Calculated properties

When a surface Mo atom (bonded to 10 Mo, and to C of the adsorbate; level with the adsorbate-free surface's top heavy atom; one of 2 alike) beside intact adsorbed benzene on clean Mo(110) (surface coverage 0.89 nm⁻²) is calculated with r²SCAN ΔSCF on r²SCAN+rVV10 geometries (remark: its lab check passed, but had no case like this), the core-level Mo 3d5/2 binding energy (from the Fermi level, calibrated to one measured line) is 227.69 eV, the core-level Mo 3d5/2 binding-energy shift (relative to the substrate's own line) is -0.21 eV, the initial-state part of the Mo 3d5/2 shift (relative to the substrate's own line) is -0.10 eV and the final-state (screening) part of the Mo 3d5/2 shift (relative to the substrate's own line) is -0.11 eV.